Computed values

| crystal | space group | case | theory | remark | result |
|---|---|---|---|---|---|
| RbCdSb | P4/nmm, #129 | (001) biaxial strain, ε = +2.4% | LDA | - | calculated electronic band gap 0.0 eV |
| Pb2HfSnO6 | P4/mmm | - | GGA-PBE | doubtful | reciprocal of the direction-averaged inverse hole effective mass 1.742 m_e |
| SnSi4C5 | I-4m2 | -3% biaxial strain in the (100) plane | GGA-PBEsol | - | volume 11 Å^3/atom |
| ordered AlIn$_{0.5}$Ga$_{0.5}$O$_{3}$ | R3, #146 | uniaxial strain ∥ [11$\bar{2}$0]: +1.6% | GGA-PBE | - | calculated electronic band gap 3.0 eV |
| HgGaTe$_{2}$ | R$\bar{3}$m, #166 | - | GGA-PBEsol | - | volume 26 Å^3/atom |
| Ni$_{2}$Cu$_{3}$Al$_{3}$ | C2/m, #12 | +3% (010) biaxial strain, out-of-plane dimension fixed | LDA | - | DOS within ~0.2 eV of E$_{F}$ 0.348 states/eV per atom; E(ε) − E(0) 17.93 meV per atom; mean in-plane stress σ$_{∥}$ (positive = tensile) 7.155 GPa |
| BaMg$_{2}$Bi$_{2}$ | P$\bar{3}$m1, #164 | +3% (0001) biaxial strain, out-of-plane dimension fixed | GGA-PBE | - | E(ε) − E(0) 13.75 meV per atom; mean in-plane stress σ$_{∥}$ (positive = tensile) 2.047 GPa |
| ordered KCl$_{0.5}$Br$_{0.5}$ | R$\bar{3}$m, #166 | (0001) biaxial strain, ε = -2% | MACE-MPA-0+D3(BJ) (machine-learned potential) | without LO-TO splitting | ω$_{max}$(Γ) 156 cm-1 |